{"formula": "α-CF4", "sg": "C2/c", "case": "at 1.5 GPa", "xc": "HSE06+D3", "theoretical density [g cm⁻³]": 2.496, "mean distance to the closest neighbouring atom [angstrom]": 1.324, "shortest F nearest-neighbour distance [angstrom]": 1.324, "longest F–neighbour distance in the first coordination sphere [angstrom]": 1.325}
{"formula": "Al₃Co₄Ti₂", "sg": "P3̄m1, no. 164", "xc": "SevenNet-l3i5 (machine-learned potential)", "elastic stiffness c44 [GPa]": 28.03, "Poisson's ratio (Voigt–Reuss–Hill average)": 0.410, "polycrystalline longitudinal sound velocity [km/s]": 6.072, "polycrystalline shear wave velocity [km/s]": 2.367, "Debye temperature derived from elastic moduli [K]": 342.4}
{"formula": "C2H7N3Se2", "sg": "P-1", "xc": "HSE06+D3", "volume [A^3/atom]": 10.6}
{"formula": "AgNaO₂", "sg": "Pmmm, no. 47", "xc": "evGW@r2SCAN", "theoretical smallest direct gap [eV]": 3.242}
{"formula": "CdBaSeTe", "sg": "R3m, no. 160", "xc": "r²SCAN", "volume [A^3/atom]": 32.4}
{"formula": "Ti₂PtCoSi₄", "sg": "Pm, no. 6", "xc": "r²SCAN", "volume [A^3/atom]": 14.2}
{"formula": "Ba₄As₂S", "sg": "Fd3̄m, no. 227", "xc": "PBEsol+D3(BJ)", "heat of formation [eV/atom]": -1.40}
{"formula": "Ta3NbO10", "sg": "P1", "case": "-1.5% uniaxial strain along [100]", "xc": "PBEsol", "elastic strain energy [meV/atom]": 1.370, "uniaxial stress (+ tensile, − compressive) [GPa]": -2.266}
{"formula": "CrNb₂B₆", "sg": "P6/mmm, no. 191", "xc": "MS-PBEl", "near-Fermi-level density of states (DOS, window half-width ≈ 0.2 eV) [states/eV per atom]": 0.307, "DOS spin polarization near EF [%]": 14.07, "largest on-site spin moment [Bohr magnetons]": 2.088}
{"formula": "CSe₂ (carbon diselenide)", "sg": "P4₂/mnm, no. 136", "case": "at p = 6 GPa", "xc": "r2SCAN+rVV10", "volume [A^3/atom]": 21.5}
{"formula": "Si₂C₃", "sg": "Imma, no. 74", "case": "+2.4% biaxial strain parallel to (010)", "xc": "r2SCAN+D3(BJ)", "longest C–neighbour distance in the first coordination sphere [angstrom]": 1.546, "out-of-plane strain normal to (010) [%]": -0.810}
{"formula": "pyrite iridium diselenide", "xc": "PET-MAD-S 1.6 (machine-learned potential)", "polycrystalline longitudinal sound velocity [km/s]": 4.325, "polycrystalline shear wave velocity [km/s]": 2.321, "Debye temperature derived from elastic moduli [K]": 291.8}